Calculated properties

Compound & System & Method & Remark & Result \\
\hline
gas-phase reaction TaBr5 + H2O → TaBr4(OH) + HBr & - & CCSD(T)//PBE0-D3(BJ) & not checked against measurements & reaction enthalpy at 298 K -5.2 kJ/mol \\
the gas-phase reaction PH2(SiMe3) → PH + SiHMe3 & - & ωB97M-V//PBE0-D3(BJ) & not checked against measurements & reaction enthalpy at 298 K 249.3 kJ/mol; Gibbs energy of reaction at 298 K and 1 bar 209 kJ/mol; Gibbs energy of reaction at 500 K and 1 bar 181 kJ/mol; Gibbs energy of reaction at 700 K and 1 bar 154 kJ/mol \\
gas-phase reaction Ir(allyl)(CO)2 + NH3 → Ir(NH2)(CO)2 + propene & - & ωB97M(2)//PBE0-D3(BJ) & not checked against measurements & reaction enthalpy at 298 K 85.8 kJ/mol \\
gas-phase reaction SiMe3(OEt) + H2O → SiMe3(OH) + EtOH & - & ωB97M-V//PBE0-D3(BJ) & not checked against measurements & reaction enthalpy at 298 K 5.5 kJ/mol; Gibbs energy of reaction at 298 K and 1 bar -1 kJ/mol; Gibbs energy of reaction at 500 K and 1 bar -7 kJ/mol; Gibbs energy of reaction at 700 K and 1 bar -14 kJ/mol \\
gas-phase reaction GaH3 + HF → GaH2F + H2 & - & r²SCAN-D4//PBE0-D3(BJ) & - & reaction enthalpy at 298 K -93.3 kJ/mol \\
gas-phase reaction B(NEt2)3 + H2O → B(NEt2)2(OH) + HNEt2 & - & PBE0-D3(BJ) & not checked against measurements & reaction enthalpy at 298 K -30.1 kJ/mol; reaction entropy at 298 K and 1 bar 53 J/(mol K) \\
gas-phase reaction B(OMe)3 + HF → BF(OMe)2 + MeOH & - & ωB97M(2)//PBE0-D3(BJ) & not checked against measurements & reaction enthalpy at 298 K -10.0 kJ/mol \\
gas-phase reaction InMe2(dmp) + H2O → InMe2(OH) + NMe2Pr & dmp: 3-dimethylaminopropyl & ωB97M-V//PBE0-D3(BJ) & not checked against measurements & reaction enthalpy at 298 K 0.9 kJ/mol; Gibbs energy of reaction at 298 K and 1 bar -16 kJ/mol; Gibbs energy of reaction at 500 K and 1 bar -27 kJ/mol; Gibbs energy of reaction at 700 K and 1 bar -37 kJ/mol \\
gas-phase silylation Mo(CH2CHCH2)Cp(CO)2 + SiH4 → Mo(CH2CHCH2)(SiH3)(CO)2 + CpH & - & PW6B95-D3(BJ)//ωB97X-D3(BJ) (ωB97X-V for some structures) & not checked against measurements & reaction enthalpy at 298 K 233.6 kJ/mol \\
the gas-phase silylation Ni(CH2CHCH2)2 + SiH4 → Ni(CH2CHCH2)(SiH3) + CH3CHCH2 & - & r²SCAN-D4//ωB97X-D3(BJ) & not checked against measurements & reaction enthalpy at 298 K 115.3 kJ/mol \\
the gas-phase reaction TeH(NCO) → Te + HNCO & - & ωB97M-V//PBE0-D3(BJ) & not checked against measurements; spin-orbit coupling is treated only roughly & reaction enthalpy at 298 K 43.9 kJ/mol; Gibbs energy of reaction at 298 K and 1 bar 12 kJ/mol; Gibbs energy of reaction at 500 K and 1 bar -11 kJ/mol; Gibbs energy of reaction at 700 K and 1 bar -34 kJ/mol \\
gas-phase reaction Hf(CH3O)(MeCp)2(CH3) → Hf(CH3O)(MeCp)2 + CH3 & - & ωB97M(2)//PBE0-D3(BJ) & not checked against measurements & reaction enthalpy at 298 K 280.6 kJ/mol \\